{"formula": "BaP₃Pd₅", "sg": "Cmcm", "xc": "r2SCAN", "formation energy [eV atom⁻¹]": -0.74}
{"formula": "Am₆Ge₂MnS₁₄", "sg": "P3", "xc": "r2SCAN", "calculated insulating-spin bandgap [eV]": 2.21}
{"formula": "F₈Na₃U", "sg": "I4/mmm", "xc": "HSE06", "calculated band gap [eV]": 3.35}
{"formula": "K₃Sb₂Sc", "sg": "Ibam", "xc": "HSE06", "calculated band gap [eV]": 1.68}
{"formula": "AlCuTb", "sg": "P6̄2m", "xc": "r2SCAN", "400–700 nm absorption cross section per volume of a sphere in water in the small-particle limit [μm²/μm³]": 16, "700–1350 nm absorption cross section per volume of a sphere in water in the small-particle limit [μm²/μm³]": 5.4}
{"formula": "NbOsSb", "sg": "F-43m", "xc": "r2SCAN", "calculated lowest direct energy gap with spin–orbit effects [eV]": 1.66}
{"formula": "In₃Pd₂Rh", "sg": "P4/mmm", "xc": "r2SCAN", "In 5p PDOS per atom integrated over occupied states": 2.0, "occupied In 5p band center relative to the Fermi level [eV]": -4.04}
{"formula": "C₁₆H₁₀ClCuN₅O", "sg": "P1̄", "xc": "r2SCAN+rVV10", "nearest-neighbour bond length d(Cu–O) [angstrom]": 1.89}
{"formula": "In₂NNi₆", "sg": "P4/mmm", "xc": "r2SCAN", "formation energy [eV atom⁻¹]": -0.09}
{"formula": "TmFe6Ga6", "sg": "Immm", "xc": "r2SCAN", "average Bader volume of Tm [Å³]": 14.5, "average Bader volume of Fe [Å³]": 12.7, "average Bader volume of Ga [Å³]": 15.4}
{"formula": "Cl₆H₈N₂Pu", "sg": "Fm3̄m", "xc": "r2SCAN+rVV10", "magnetization M [Bohr magnetons per atom]": 0.00}
{"formula": "CNNaO", "sg": "R3m", "xc": "r2SCAN shifted to the HSE06 gap", "optical absorption edge at 1 μm⁻¹ (direct transitions only) [eV]": 6.45, "calculated absorption onset relative to the band gap [eV]": 0.48, "optical absorption edge at 10 μm⁻¹ (direct transitions only) [eV]": 8.61, "α_direct at λ = 589 nm [per μm]": 0.00, "photovoltaic efficiency limit of a 0.5 μm film from direct optical transitions [%]": 0.0}
{"formula": "La₂NiS₅Sc", "sg": "Cmc2₁", "xc": "r2SCAN", "La 5d PDOS per atom integrated over occupied states": 1.8, "La 4f PDOS per atom integrated over occupied states": 0.2, "occupied La 4f band center relative to the Fermi level [eV]": -2.68, "Ni 3d PDOS per atom integrated over occupied states": 8.7, "occupied Ni 3d band center relative to the Fermi level [eV]": -2.01, "Sc 3d PDOS per atom integrated over occupied states": 1.7}
{"formula": "BN₆P₃", "sg": "P2₁/c", "xc": "r2SCAN", "hull distance [meV/atom]": 11, "cohesive energy [eV atom⁻¹]": 5.11, "mass density [g/cm³]": 3.26}
{"formula": "Pd₄Sr₃Zn₂", "sg": "C2/m", "xc": "r2SCAN", "unscreened intraband plasma energy [eV]": 3.97, "smallest principal Drude plasma energy ħω_p [eV]": 3.16, "lowest-energy plasmon [eV]": 6.84, "localised surface plasmon Q factor (−ε_1/ε_2) for 633 nm light": 0.14, "solar absorptance of an opaque sample [%]": 44, "luminous transmittance T_lum for a 10 nm thin film [%]": 34}
{"formula": "NaPmTe₂", "sg": "R3̄m", "xc": "r2SCAN+rVV10", "formation energy [eV atom⁻¹]": -1.58}
{"formula": "C₆FeFr₂N₆Zn", "sg": "Fm3̄m", "xc": "r2SCAN", "Zn 3d PDOS per atom integrated over occupied states": 10, "mean energy of the filled zinc 3d states measured from the valence band edge [eV]": -4.75, "Fe 3d PDOS per atom integrated over occupied states": 6.8, "mean energy of the filled iron 3d states measured from the valence band edge [eV]": -1.44, "C 2p PDOS per atom integrated over occupied states": 2.5, "mean energy of the filled carbon 2p states measured from the valence band edge [eV]": -3.94}
{"formula": "BaBi₂Zr₂", "sg": "I4/mmm", "xc": "r2SCAN+rVV10", "calculated band gap [eV]": 0.00}
{"formula": "Ba3Ag2Sn4", "sg": "C2/m", "xc": "r2SCAN", "ω_p [eV]": 2.42, "rms band velocity at the Fermi level [×10⁵ m/s]": 3.48, "resistivity–mean free path product (ρλ) [×10⁻¹⁶ Ω m²]": 35.6, "minimum plasma energy ħω_p [eV]": 1.26, "largest intraband plasma frequency [eV]": 3.03, "ρ_0λ along the best axis [×10⁻¹⁶ Ω m²]": 23.6}
{"formula": "CeK₂N₆O₁₈", "sg": "P2₁/c", "xc": "r2SCAN", "hull distance [meV/atom]": 0.0, "cohesive energy [eV atom⁻¹]": 4.13, "mass density [g/cm³]": 2.78}
{"formula": "BaIn₂O₁₀Si₃", "sg": "P2₁/m", "xc": "r2SCAN", "stiffness matrix element C46 [GPa]": 16.8}
{"formula": "F₉Fe₂Ra₂Rb", "sg": "P1", "xc": "r2SCAN+U", "m*_DOS (electrons) [m0]": 3.2, "effective density of states at the conduction band edge at room temperature [per cm³]": 1.4e+20, "energy offset of the next same-spin conduction band [eV]": 0.01, "absolute energy difference between the majority- and minority-spin conduction band edges [eV]": 0.03, "effective hole mass for density of states calculations [m0]": 22, "valence band effective density of states N_v at room temperature [per cm³]": 2.5e+21}
{"formula": "LiNi2O4", "sg": "Imma", "xc": "r2SCAN+U", "m*_DOS (electrons) [m0]": 3.9, "effective density of states at the conduction band edge at room temperature [per cm³]": 1.9e+20, "energy offset of the next same-spin conduction band [eV]": 0.00, "absolute energy difference between the majority- and minority-spin conduction band edges [eV]": 0.11, "hole effective mass [m0]": 2.1, "effective hole mass for density of states calculations [m0]": 1.6}
{"formula": "Pt6Cu5Si", "sg": "Immm", "xc": "r2SCAN", "Im ε_inter at ħω = 0.5 eV": 43, "Im ε_inter at ħω = 0.75 eV": 32, "Im ε_inter at ħω = 1 eV": 26, "Im ε_inter at ħω = 1.25 eV": 22, "Im ε_inter at ħω = 1.5 eV": 20, "Im ε_inter at ħω = 2 eV": 20}